First-principles data

Calculations on ordered Zr0.5Ti0.5N (C2) (-1.5% biaxial strain in the (010) plane) with HSEsol yield a density of states N(E) averaged over approximately EF ± 0.4 eV of 0.316 states/eV per atom.